Simulation summary

When trigonal Ac4Ni4Hf3Sn4F8 [P-3m1, #164] is calculated with HSE06 hybrid DFT, the density is 8.97 g/cm³. We ran r2SCAN meta-GGA on cubic tellurium trioxide (TeO3) [Fd-3m, #227] and found that its calculated least direct gap is 1.45 eV. When trigonal ScMnInBi3 [P3m1, #156] is calculated with r2SCAN+rVV10 (remark: the magnetic order is undecided), the largest atomic moment is 4.14 μB, the magnetisation is 0.28 T, the size of the spin polarisation at Fermi level is 7 % and the lead of parallel spins over the best other order is 0.0 meV per magnetic atom. We ran r2SCAN+DMFT at 600 K with U = 8.4 eV, J = 1.03 eV and a fixed double counting on Mn2NbSi [Fm-3m] (u: 8.4, j: 1.03, double counting: fixed, bands: r2scan, kelvin: 600) and found that its magnetic ions' share of the states at the poorer edge of the gap by DMFT, taken as 0 if there is no gap or a wide band sets it is 0.00 %.